{"compound": "C7H7ClN2O", "space_group": "P-1", "method": "rVV10", "enthalpy of formation [eV/atom]": -0.3}